Computed values

compound  space group  functional  energy liberated on incorporation of N₂ [eV per molecule]  first-step N₂ uptake by mass [%]
LaPtSb  No. 194  DFT-r2SCAN  0.64  3.1
CaMn2Ge2  I4/mmm  DFT-r2SCAN  1.59  9.5
Y₆Pt₁₃Al₄  No. 229  DFT-r2SCAN  3.25  1.2
YPd₂Pt  No. 131  DFT-r2SCAN  0.84  0.7